Compound; System; Functional; Remark; Result
α-cristobalite SiO2(101) slab with single (Q3) silanols at a coverage of 4.9 nm⁻²; "C atom (in C9H17N2O3Zr; bonded to 3 H and N; one of 3 alike) of the adsorbed product of the step O-Zr(C5H5)(NMe2)2* + O3 → O-Zr(C5H5)(NMe2)(NMeCH2-OOOH)* (earlier: ZrCp(NMe2)3 binds at O-H and loses NMe2 as HNMe2), surface coverage 0.61 nm⁻²"; r²SCAN+rVV10; the product may have lower forms; "shortest bond length C-H 1.09 Å; longest bond length C-H 1.10 Å; bond length C-N 1.46 Å; height above the adsorbate-free surface's top heavy atom 3.2 Å"
the aqueous reaction H2O2 + GeH2(OH)(SiH3) → H2O + GeH2(OH)(OSiH3); undissociated molecules at 1 mol/L in pure water, no explicit solvent; LC-ωPBE-D3(BJ)/SMD//B3LYP-D4; checked against only a few measurements; Gibbs energy of reaction at 25 °C -444.5 kJ/mol
gas-phase reaction ZnMe(OMe) → ZnMe + OMe; -; ωB97M-V//PBE0-D3(BJ); not checked against measurements; "bond dissociation enthalpy at 298 K 355.8 kJ/mol; Gibbs energy of reaction at 298 K and 1 bar 314 kJ/mol; Gibbs energy of reaction at 500 K and 1 bar 283 kJ/mol; Gibbs energy of reaction at 700 K and 1 bar 252 kJ/mol"
one N atom replacing one O atom in amorphous Ga-Zn oxide (Ga:Zn atomic ratio 2:1); O site originally coordinated by three Ga at 1.87, 1.90 and 1.94 Å, Fermi level at the CBM, relative to ½N2 and ½O2; r2SCAN meta-GGA; "a learned potential made the glass; not checked against measurements, and a related check on crystals missed; one site in one model"; "formation energy (charge +1) 6.16 eV; formation energy (charge -1) 3.09 eV"